DFT results

We ran DFT (r2SCAN) on P_Al at the Σ5 (210)[001] STGB in L1₂ Al3Sc (substitutional at an Al site 1.3 Å from the GB plane, one solute per 1.12 nm²) (remark: not checked against measurements) and found that its segregation energy from a substitutional site in bulk Al3Sc (negative if bound) is -0.93 eV.